First-principles data

Within rev-vdW-DF2, the reaction MoBr4(g) + 4/3 NH3(g) → Mo(s) + 2/3 N2(g) + 4 HBr(g) (remark: this method missed its lab check, putting depositions too far uphill) is found to have a ΔE_elec of reaction of 1.94 eV, a free energy of reaction, ΔGr, at 200 °C and a partial pressure of 1 bar for each gas of 0.16 eV, a free energy of reaction, ΔGr, at 300 °C and a partial pressure of 1 bar for each gas of -0.12 eV and a free energy of reaction, ΔGr, at 400 °C and a partial pressure of 1 bar for each gas of -0.40 eV.

Within RPBE//rev-vdW-DF2, the reaction Ru(cymene)(tmm)(g) + 7 N2H4(g) → Ru(s) + 14 HCN(g) + 17 H2(g) (cymene: p-cymene, tmm: trimethylenemethane) (remark: this method missed its lab check, putting depositions too far uphill) is found to have a ΔE_elec of reaction of 14.33 eV, a free energy of reaction, ΔGr, at 200 °C and a partial pressure of 1 bar for each gas of -5.70 eV, a free energy of reaction, ΔGr, at 300 °C and a partial pressure of 1 bar for each gas of -8.91 eV and a free energy of reaction, ΔGr, at 400 °C and a partial pressure of 1 bar for each gas of -12.16 eV.

the reaction Rh(CH2CHCHCH2)Cp(g) + 47/4 O2(g) → Rh(s) + 9 CO2(g) + 11/2 H2O(g) was studied in RPBE//rev-vdW-DF2 (remark: this method missed its lab check, putting depositions too far uphill), where its ΔE_elec of reaction equals -49.09 eV, its free energy of reaction, ΔGr, at 200 °C and a partial pressure of 1 bar for each gas equals -49.64 eV, its free energy of reaction, ΔGr, at 300 °C and a partial pressure of 1 bar for each gas equals -49.83 eV and its free energy of reaction, ΔGr, at 400 °C and a partial pressure of 1 bar for each gas equals -50.03 eV.

the reaction Ni(iPr-dad)2(g) + 2 SiH4(g) → NiSi2(s) + 8/3 CH3C(CH2)NH2(g) + 4/3 CH2CNH(g) + 8/3 C2H4(g) + 10/3 H2(g) (iPr-dad: 1,4-diisopropyl-1,4-diazabutadiene) was studied in rev-vdW-DF2 (remark: this method missed its lab check, putting depositions too far uphill), where its ΔE_elec of reaction equals 3.47 eV, its free energy of reaction, ΔGr, at 200 °C and a partial pressure of 1 bar for each gas equals -2.42 eV, its free energy of reaction, ΔGr, at 300 °C and a partial pressure of 1 bar for each gas equals -3.56 eV and its free energy of reaction, ΔGr, at 400 °C and a partial pressure of 1 bar for each gas equals -4.69 eV.

the reaction IrH(CO)4(g) → Ir(s) + 4 CO(g) + 1/2 H2(g) was studied in optB88-vdW//rev-vdW-DF2 (remark: this method missed its lab check, putting depositions too far uphill), where its ΔE_elec of reaction equals 2.49 eV, its free energy of reaction, ΔGr, at 200 °C and a partial pressure of 1 bar for each gas equals 0.02 eV, its free energy of reaction, ΔGr, at 300 °C and a partial pressure of 1 bar for each gas equals -0.45 eV and its free energy of reaction, ΔGr, at 400 °C and a partial pressure of 1 bar for each gas equals -0.91 eV.

the reaction MoBr₄(g) + 4 SiH₄(g) → MoSi₂(s) + 2 SiBr₂(g) + 8 H₂(g) was studied in RPBE//rev-vdW-DF2 (remark: this method missed its lab check, putting depositions too far uphill), where its ΔE_elec of reaction equals -0.62 eV, its free energy of reaction, ΔGr, at 200 °C and a partial pressure of 1 bar for each gas equals -3.55 eV, its free energy of reaction, ΔGr, at 300 °C and a partial pressure of 1 bar for each gas equals -4.10 eV and its free energy of reaction, ΔGr, at 400 °C and a partial pressure of 1 bar for each gas equals -4.66 eV.

the reaction Ti(N(CH3)2)3Cp(g) + 2 [AlCl3]2(g) + 13/2 H2(g) → Al3Ti(s) + AlHCl2(g) + 3 CH3NCH2(g) + 5/2 C2H4(g) + 10 HCl(g) was studied in RPBE//rev-vdW-DF2 (remark: this method missed its lab check, putting depositions too far uphill), where its ΔE_elec of reaction equals 14.40 eV, its free energy of reaction, ΔGr, at 200 °C and a partial pressure of 1 bar for each gas equals 8.60 eV, its free energy of reaction, ΔGr, at 300 °C and a partial pressure of 1 bar for each gas equals 7.45 eV and its free energy of reaction, ΔGr, at 400 °C and a partial pressure of 1 bar for each gas equals 6.32 eV.

the reaction NbH3Cp2(g) + 4 SiH3N(CH3)2(g) → NbSi2(s) + 2 cyclo[CH(SiH3)CHCHCHCH](g) + 4 CH3NCH2(g) + 13/2 H2(g) was studied in RPBE//rev-vdW-DF2 (remark: this method missed its lab check, putting depositions too far uphill), where its ΔE_elec of reaction equals 4.28 eV, its free energy of reaction, ΔGr, at 200 °C and a partial pressure of 1 bar for each gas equals -1.28 eV, its free energy of reaction, ΔGr, at 300 °C and a partial pressure of 1 bar for each gas equals -2.25 eV and its free energy of reaction, ΔGr, at 400 °C and a partial pressure of 1 bar for each gas equals -3.23 eV.

the reaction Co(acac)2(g) + 2/3 Si3H8(g) → CoSi2(s) + 3 C2H2(g) + 4 CO(g) + 20/3 H2(g) (acac: acetylacetonate) was studied in optB88-vdW//rev-vdW-DF2 (remark: this method missed its lab check, putting depositions too far uphill), where its ΔE_elec of reaction equals 11.26 eV, its free energy of reaction, ΔGr, at 200 °C and a partial pressure of 1 bar for each gas equals 1.85 eV, its free energy of reaction, ΔGr, at 300 °C and a partial pressure of 1 bar for each gas equals 0.21 eV and its free energy of reaction, ΔGr, at 400 °C and a partial pressure of 1 bar for each gas equals -1.45 eV.